## MnPTe3, point defect Ge_P in a sheet, sublattice concentration 1/6
PBE results
work function: 4.53 eV

## ordered CdS0.5Se0.5 [No. 166], (11-20) facet, film thickness 5.9 Å
PBE results
work function: 5.03 eV

## Cs2NF [No. 44], (1 0 0) facet, film thickness 3.7 Å
r2SCAN results
work function: 4.08 eV

## PdAu2 [No. 139], (0 0 1) facet, film thickness 6.0 Å
WC results
work function: 5.28 eV

## Nb4C2PS [No. 187], (11-20) facet, film thickness 5.0 Å
r2SCAN results
work function: 4.04 eV

## ordered Zr0.5Ti0.5Si [No. 31], (1 0 0) facet, film thickness 3.7 Å
PBEsol results
work function: 4.08 eV

## PdSi [P4/nmm], (001) surface, 5.0 Å film
PBEsol results
work function: 4.46 eV

## Au3Ag2, thin (001)-oriented layer, t_film ≈ 7 Å, surface ∥ parent {110}_cubic, outermost Ag → Cu
PBEsol results
work function: 4.61 eV